DFT results

Q: What does HSE06 + spin-orbit coupling give for electrons in Ba2Zr3O8 [C2/m]?
A: The Seebeck coefficient α for a doping density of 1e+18/cm³ at 300 K is -576 uV/K, the Seebeck coefficient α for a doping density of 1e+19/cm³ at 300 K is -378 uV/K, the Seebeck coefficient α for a doping density of 1e+20/cm³ at 300 K is -186 uV/K and the Seebeck coefficient α for a doping density of 1e+21/cm³ at 300 K is -71 uV/K.

Task: estimate the r2SCAN + spin-orbit coupling result for positive charge carriers (holes) in ordered Sr0.25Ca0.75TiO3 [Pm].
Answer: Seebeck coefficient α for a doping density of 1e+18/cm³ at 300 K 736 uV/K, Seebeck coefficient α for a doping density of 1e+19/cm³ at 300 K 538 uV/K, Seebeck coefficient α for a doping density of 1e+20/cm³ at 300 K 342 uV/K and Seebeck coefficient α for a doping density of 1e+21/cm³ at 300 K 164 uV/K

Task: estimate the HSE06 + spin-orbit coupling result for holes in BaCrO4 [Pnma].
Answer: Seebeck coefficient α for a doping density of 1e+18/cm³ at 300 K 731 uV/K, Seebeck coefficient α for a doping density of 1e+19/cm³ at 300 K 533 uV/K, Seebeck coefficient α for a doping density of 1e+20/cm³ at 300 K 335 uV/K and Seebeck coefficient α for a doping density of 1e+21/cm³ at 300 K 142 uV/K

Task: estimate the r2SCAN + spin-orbit coupling result for holes in Mg5CdO6 [C2/m].
Answer: Seebeck coefficient α for a doping density of 1e+18/cm³ at 300 K 564 uV/K, Seebeck coefficient α for a doping density of 1e+19/cm³ at 300 K 367 uV/K, Seebeck coefficient α for a doping density of 1e+20/cm³ at 300 K 182 uV/K and Seebeck coefficient α for a doping density of 1e+21/cm³ at 300 K 58 uV/K

Q: What does HSE06 + spin-orbit coupling give for n-type conduction in Na3P3O6N3H3·H2O [C2]?
A: The Seebeck coefficient α for a doping density of 1e+18/cm³ at 300 K is -410 uV/K, the Seebeck coefficient α for a doping density of 1e+19/cm³ at 300 K is -219 uV/K and the Seebeck coefficient α for a doping density of 1e+20/cm³ at 300 K is -71 uV/K.

Task: estimate the r2SCAN + spin-orbit coupling result for n-type conduction in Ba2MgC6O6N6 [R-3].
Answer: Seebeck coefficient α for a doping density of 1e+18/cm³ at 300 K -661 uV/K, Seebeck coefficient α for a doping density of 1e+19/cm³ at 300 K -463 uV/K, Seebeck coefficient α for a doping density of 1e+20/cm³ at 300 K -269 uV/K and Seebeck coefficient α for a doping density of 1e+21/cm³ at 300 K -100 uV/K

Task: estimate the r2SCAN + spin-orbit coupling result for positive charge carriers (holes) in silver zinc gallium selenide (AgZnGaSe3) [Cm] (remark: The undoped crystal's own electrons and holes change the coefficient by 10 μV/K or more up to 10¹⁸ per cm³ at 600 K and up to 10¹⁹ at 900 K, and the second set's often at heavier doping and lower temperature too. Those values, of which some even have their sign reversed, hang on the gap, and on giving electrons and holes the same relaxation time. r2SCAN usually makes a gap too narrow. HSE06 gives these bands a gap of 1.14 eV).
Answer: Seebeck coefficient α for a doping density of 1e+18/cm³ at 300 K 578 uV/K, Seebeck coefficient α for a doping density of 1e+19/cm³ at 300 K 380 uV/K, Seebeck coefficient α for a doping density of 1e+20/cm³ at 300 K 184 uV/K and Seebeck coefficient α for a doping density of 1e+21/cm³ at 300 K 34 uV/K

Q: What does HSE06 + spin-orbit coupling give for electrons in PdTeI2 [P-1]?
A: The Seebeck coefficient α for a doping density of 1e+18/cm³ at 300 K is -459 uV/K, the Seebeck coefficient α for a doping density of 1e+19/cm³ at 300 K is -265 uV/K, the Seebeck coefficient α for a doping density of 1e+20/cm³ at 300 K is -99 uV/K and the Seebeck coefficient α for a doping density of 1e+21/cm³ at 300 K is -43 uV/K.

Q: What does r2SCAN + spin-orbit coupling give for holes in Ag2MoO4 [Fd-3m]?
A: The Seebeck coefficient α for a doping density of 1e+18/cm³ at 300 K is 660 uV/K, the Seebeck coefficient α for a doping density of 1e+19/cm³ at 300 K is 463 uV/K, the Seebeck coefficient α for a doping density of 1e+20/cm³ at 300 K is 277 uV/K and the Seebeck coefficient α for a doping density of 1e+21/cm³ at 300 K is 147 uV/K.

Q: What does HSE06 + spin-orbit coupling give for positive charge carriers (holes) in La2OSeF2 [R-3m]?
A: The Seebeck coefficient α for a doping density of 1e+18/cm³ at 300 K is 522 uV/K, the Seebeck coefficient α for a doping density of 1e+19/cm³ at 300 K is 325 uV/K, the Seebeck coefficient α for a doping density of 1e+20/cm³ at 300 K is 144 uV/K and the Seebeck coefficient α for a doping density of 1e+21/cm³ at 300 K is 39 uV/K.

Task: estimate the HSE06 + spin-orbit coupling result for n-type conduction in strontium tantalum nitride (Sr2TaN3) [C2/c].
Answer: Seebeck coefficient α for a doping density of 1e+18/cm³ at 300 K -642 uV/K, Seebeck coefficient α for a doping density of 1e+19/cm³ at 300 K -444 uV/K, Seebeck coefficient α for a doping density of 1e+20/cm³ at 300 K -252 uV/K and Seebeck coefficient α for a doping density of 1e+21/cm³ at 300 K -82 uV/K

Q: What does r2SCAN + spin-orbit coupling give for n-type conduction in calcium metastannate [Imma]?
A: The Seebeck coefficient α for a doping density of 1e+18/cm³ at 300 K is -371 uV/K, the Seebeck coefficient α for a doping density of 1e+19/cm³ at 300 K is -183 uV/K and the Seebeck coefficient α for a doping density of 1e+20/cm³ at 300 K is -54 uV/K.